| Compound | Symmetry | Theory | Remark | Average distance from the Ni site to its 4 nearest neighbors [Å] |
|---|---|---|---|---|
| NiGe₂F₆ | #12 | rev-vdW-DF2 | - | 2.012 |
| σ-nickel diphosphate | - | r2SCAN | not the ground state | 2.048 |